{"compound": "Mo/Cu(2 ML)/Rh(111) (single adatom, pseudomorphic film)", "method": "transition-state theory on PBEsol", "remark": "not checked against measurements; the adatom is metastable, as it's lower once it enters or rearranges the surface; a lower route may have been missed; functionals disagree on its spin; the added element's arrangement is assumed; only a scale, as the barrier is under 3 kT", "per-path rate constant for hopping in the lowest-barrier direction at 250 °C [s⁻¹]": 5.1e+11, "per-path rate constant for hopping in the lowest-barrier direction at 400 °C [s⁻¹]": 9.2e+11}